DFT results

[LAK] Co4HfZrGe4 (Cmmm) (remark: doubtful: it includes the strain energy of another functional's geometry): ΔH_f = -0.21 eV/atom
[r2SCAN meta-GGA] orthorhombic Pb4Te2SSe (No. 47): ΔH_f = -0.53 eV/atom
[DFT (PBE)] rhombohedral yttrium lutetium oxide YLuO3 (No. 161): ΔH_f = -3.62 eV/atom
[AM05] trigonal Mg3Zn3Te5Se (No. 157): ΔH_f = -0.56 eV/atom